Computed values

* NiRuSn4 (space group I4/mcm), 99Ru Mössbauer parameters: r2SCAN meta-GGA δ_IS (Ru, rel. to Ru metal) -0.60 mm/s, Ru quadrupole interaction eQV_zz 0.22 mm/s, principal component of the electric field gradient at the ruthenium site 2.83 ×10²¹ V/m², ruthenium electric field gradient (EFG) asymmetry parameter 0.00
* Na2RuNbO6 (space group P21/c), 99Ru Mössbauer parameters: r2SCAN meta-GGA δ_IS (Ru, rel. to Ru metal) 0.08 mm/s, Ru quadrupole interaction eQV_zz 0.03 mm/s, principal component of the electric field gradient at the ruthenium site 0.39 ×10²¹ V/m², ruthenium electric field gradient (EFG) asymmetry parameter 0.64
* RuSeS (space group Fdd2), 99Ru Mössbauer parameters: r2SCAN meta-GGA δ_IS (Ru, rel. to Ru metal) -0.48 mm/s, Ru quadrupole interaction eQV_zz -0.40 mm/s, principal component of the electric field gradient at the ruthenium site -5.18 ×10²¹ V/m², ruthenium electric field gradient (EFG) asymmetry parameter 0.91
* Y2Mg3Ru2 (space group C2/m), 99Ru Mössbauer spectrum: r2SCAN meta-GGA δ_IS (Ru, rel. to Ru metal) 0.13 mm/s, Ru quadrupole interaction eQV_zz 0.31 mm/s, principal component of the electric field gradient at the ruthenium site 3.99 ×10²¹ V/m², ruthenium electric field gradient (EFG) asymmetry parameter 0.05
* La8CoNiRu2 (space group P2/m), 99Ru Mössbauer parameters: r2SCAN meta-GGA δ_IS (Ru, rel. to Ru metal) 0.40 mm/s, Ru quadrupole interaction eQV_zz 0.24 mm/s, principal component of the electric field gradient at the ruthenium site 3.11 ×10²¹ V/m², ruthenium electric field gradient (EFG) asymmetry parameter 0.14
* Y2Ru3Ge (space group R-3m), 99Ru Mössbauer parameters: r2SCAN meta-GGA δ_IS (Ru, rel. to Ru metal) -0.12 mm/s, Ru quadrupole interaction eQV_zz 0.50 mm/s, principal component of the electric field gradient at the ruthenium site 6.41 ×10²¹ V/m², ruthenium electric field gradient (EFG) asymmetry parameter 0.92
* CeRu2CP (space group Cmcm), 99Ru Mössbauer parameters: r2SCAN meta-GGA δ_IS (Ru, rel. to Ru metal) -0.27 mm/s, Ru quadrupole interaction eQV_zz 0.23 mm/s, principal component of the electric field gradient at the ruthenium site 3.02 ×10²¹ V/m², ruthenium electric field gradient (EFG) asymmetry parameter 0.91
* Ba2RuPtP (space group P4/nmm), 99Ru Mössbauer parameters: r2SCAN+rVV10 δ_IS (Ru, rel. to Ru metal) -0.44 mm/s, Ru quadrupole interaction eQV_zz 0.05 mm/s, principal component of the electric field gradient at the ruthenium site 0.68 ×10²¹ V/m², ruthenium electric field gradient (EFG) asymmetry parameter 0.00
* TiRuRhZn (space group F-43m), 99Ru Mössbauer parameters: r2SCAN meta-GGA δ_IS (Ru, rel. to Ru metal) -0.33 mm/s, Ru quadrupole interaction eQV_zz 0.00 mm/s
* Ba3GdRu2O9 (space group P63/mmc), 99Ru Mössbauer parameters: r2SCAN meta-GGA δ_IS (Ru, rel. to Ru metal) -0.07 mm/s, Ru quadrupole interaction eQV_zz -0.75 mm/s, principal component of the electric field gradient at the ruthenium site -9.73 ×10²¹ V/m², ruthenium electric field gradient (EFG) asymmetry parameter 0.06
* MgNbRuIn (space group F-43m), 99Ru Mössbauer spectrum: r2SCAN meta-GGA δ_IS (Ru, rel. to Ru metal) -0.26 mm/s, Ru quadrupole interaction eQV_zz 0.00 mm/s
* La4NiRu2 (space group Fdd2), 99Ru Mössbauer spectrum: r2SCAN meta-GGA δ_IS (Ru, rel. to Ru metal) 0.05 mm/s, Ru quadrupole interaction eQV_zz -0.74 mm/s, principal component of the electric field gradient at the ruthenium site -9.53 ×10²¹ V/m², ruthenium electric field gradient (EFG) asymmetry parameter 0.16
* SrRuO3 (space group P21/m), 99Ru Mössbauer parameters: r2SCAN meta-GGA δ_IS (Ru, rel. to Ru metal) -0.25 mm/s, Ru quadrupole interaction eQV_zz 0.33 mm/s, principal component of the electric field gradient at the ruthenium site 4.27 ×10²¹ V/m², ruthenium electric field gradient (EFG) asymmetry parameter 0.24
* Sr2ZnRuO6 (space group P21/c), 99Ru Mössbauer parameters: r2SCAN meta-GGA δ_IS (Ru, rel. to Ru metal) 0.29 mm/s, Ru quadrupole interaction eQV_zz -0.09 mm/s, principal component of the electric field gradient at the ruthenium site -1.15 ×10²¹ V/m², ruthenium electric field gradient (EFG) asymmetry parameter 0.21
* MgRuAs (space group Pnma), 99Ru Mössbauer parameters: r2SCAN meta-GGA δ_IS (Ru, rel. to Ru metal) -0.51 mm/s, Ru quadrupole interaction eQV_zz -0.21 mm/s, principal component of the electric field gradient at the ruthenium site -2.70 ×10²¹ V/m², ruthenium electric field gradient (EFG) asymmetry parameter 0.54
* Ni5RuZn4 (space group P4/mmm), 99Ru Mössbauer parameters: r2SCAN meta-GGA δ_IS (Ru, rel. to Ru metal) -0.01 mm/s, Ru quadrupole interaction eQV_zz -0.09 mm/s, principal component of the electric field gradient at the ruthenium site -1.10 ×10²¹ V/m², ruthenium electric field gradient (EFG) asymmetry parameter 0.00
* NdRuSi (space group P4/nmm), 99Ru Mössbauer parameters: r2SCAN meta-GGA δ_IS (Ru, rel. to Ru metal) -0.25 mm/s, Ru quadrupole interaction eQV_zz 0.41 mm/s, principal component of the electric field gradient at the ruthenium site 5.25 ×10²¹ V/m², ruthenium electric field gradient (EFG) asymmetry parameter 0.00
* Cs2CuRuCl6 (space group P-3m1), 99Ru Mössbauer parameters: r2SCAN+rVV10 δ_IS (Ru, rel. to Ru metal) -0.72 mm/s, Ru quadrupole interaction eQV_zz 1.18 mm/s, principal component of the electric field gradient at the ruthenium site 15.2 ×10²¹ V/m², ruthenium electric field gradient (EFG) asymmetry parameter 0.00
* AgRuO3 (space group R-3c), 99Ru Mössbauer parameters: r2SCAN meta-GGA δ_IS (Ru, rel. to Ru metal) -0.03 mm/s, Ru quadrupole interaction eQV_zz 0.45 mm/s, principal component of the electric field gradient at the ruthenium site 5.79 ×10²¹ V/m², ruthenium electric field gradient (EFG) asymmetry parameter 0.00
* VRuRhPt (space group Pmmm), 99Ru Mössbauer parameters: r2SCAN meta-GGA δ_IS (Ru, rel. to Ru metal) -0.11 mm/s, Ru quadrupole interaction eQV_zz -0.26 mm/s, principal component of the electric field gradient at the ruthenium site -3.37 ×10²¹ V/m², ruthenium electric field gradient (EFG) asymmetry parameter 0.13
* NbMnRuSn (space group F-43m), 99Ru Mössbauer spectrum: r2SCAN meta-GGA δ_IS (Ru, rel. to Ru metal) -0.36 mm/s, Ru quadrupole interaction eQV_zz 0.05 mm/s, principal component of the electric field gradient at the ruthenium site 0.64 ×10²¹ V/m², ruthenium electric field gradient (EFG) asymmetry parameter 0.00
* NbRuTe2 (space group P21/c), 99Ru Mössbauer parameters: r2SCAN+rVV10 δ_IS (Ru, rel. to Ru metal) -0.31 mm/s, Ru quadrupole interaction eQV_zz 0.58 mm/s, principal component of the electric field gradient at the ruthenium site 7.48 ×10²¹ V/m², ruthenium electric field gradient (EFG) asymmetry parameter 0.77
* CaY3Ru2 (space group P4/mmm), 99Ru Mössbauer parameters: r2SCAN meta-GGA δ_IS (Ru, rel. to Ru metal) -0.11 mm/s, Ru quadrupole interaction eQV_zz 0.21 mm/s, principal component of the electric field gradient at the ruthenium site 2.66 ×10²¹ V/m², ruthenium electric field gradient (EFG) asymmetry parameter 0.00
* RuBiSb (space group P21/c), 99Ru Mössbauer parameters: r2SCAN meta-GGA δ_IS (Ru, rel. to Ru metal) -0.62 mm/s, Ru quadrupole interaction eQV_zz 1.03 mm/s, principal component of the electric field gradient at the ruthenium site 13.3 ×10²¹ V/m², ruthenium electric field gradient (EFG) asymmetry parameter 0.72